DFT results

We ran DFT (r2SCAN) on Hf4ZrN6 (Cmcm) and found that its Ep,mid/Ep,max of the three principal plasma energies is 0.66, its solar absorptance of a flat surface is 58 %, its daylight transmittance at a film thickness of 10 nm is 73 %, its negative of the ratio of the real to the imaginary part of the permittivity at 633 nm is 0.00, its reflectance R at λ = 633 nm is 27 % and its absolute reflectance anisotropy between polarizations at 633 nm is 10 points.
We ran r2SCAN, of the electrons alone, at long wavelengths on Sr18PdTi6Ge2O36 (Fmmm) and found that its optical index n is 2.134 and its birefringence δ is 0.069.